Calculated properties

crystal	space group	system	functional	remark	result
hexagonal ZrO	P-62m	+0.5% biaxial strain in the (0001) plane	r²SCAN	-	lattice parameter a 5.313 Å; cell parameter along the c axis 3.183 Å; mass density 6.865 g/cm3; avg. NN distance r_NN 2.190 Å; minimum distance from O to its nearest neighbors 2.152 Å; longest center-to-vertex distance in the O coordination polyhedron 2.267 Å
cubic Re3Ir intermetallic	Pm-3m	+2% biaxial strain in the (001) plane, other dimensions held	HSE12	-	DOS within ~0.2 eV of E_F 0.453 states/eV per atom; average Fermi velocity 8.649 10⁵ m/s
monoclinic SnSi3Se8	C2	-	PBE0	-	calculated E_g 3.40 eV
orthorhombic CdBe4S2Se3	Imm2	-	PET-OMAD-S (machine-learned potential)	-	V/N 17.6 A^3/atom
cubic Si3Ge5	P-43m	-	GFN1-xTB (tight binding)	without LO-TO splitting	top zone-centre optical mode 326 cm-1
cubic iron nickel sulfide (FeNi3S4)	P-43m	+2% biaxial strain in the (001) plane	r²SCAN	-	DOS within ~0.2 eV of E_F 0.513 states/eV per atom; spin polarization near the Fermi level 53.23 %; maximum spin magnetic moment on a single atom 2.004 μB
hexagonal molybdenum phosphide	P6_3/mmc	+2% biaxial strain in the (0001) plane	PET-OMat-S (machine-learned potential)	-	strain energy 9.306 meV/atom; average in-plane stress (tensile positive) 5.496 GPa
triclinic Ba2SiGeTe6	P-1	P-1 order with 100% unlike pairs	PBEsol	-	electron effective mass m* 0.37 mₑ
trigonal Ni5Cu7 intermetallic	P3m1	-	PBEsol	-	lattice parameter a 2.483 Å; cell parameter along the c axis 24.50 Å; mass density 9.368 g/cm3; avg. NN distance r_NN 2.468 Å; minimum distance from Ni to its nearest neighbors 2.437 Å; longest center-to-vertex distance in the Ni coordination polyhedron 2.497 Å
orthorhombic lanthanum indium mercury telluride (LaInHgTe3)	Cmcm	-	r²SCANh	-	calculated E_g 1.13 eV
tetragonal calcium silver sulfide (CaAg2S2)	I4_1/amd	-	SevenNet-0 (machine-learned potential)	-	V/N 22.2 A^3/atom
rhombohedral CdInSbTe	R3m	-	r²SCAN	-	E_form -0.39 eV/atom
tetragonal SrPd2GaAl intermetallic	I-4m2	-	BLYP	doubtful: it includes the strain energy of another functional's geometry	E_form -0.76 eV/atom
Ru7Pt	P4/mmm	-	OFR2	-	reflectivity R(λ = 589 nm) 75.62 %; extinction coefficient k at 589 nm 6.112; refractive index at 193 nm 0.758; extinction coefficient k at 193 nm 2.312
B2PAs	P3m1	+2.4% biaxial strain in the (0001) plane	PBEsol	-	strain energy 18.08 meV/atom; average in-plane stress (tensile positive) 9.216 GPa
monoclinic molybdenum trioxide	Cc	-	r²SCAN	doubtful: two programs disagree under PBEsol	cell parameter along the c axis 5.476 Å; avg. NN distance r_NN 1.757 Å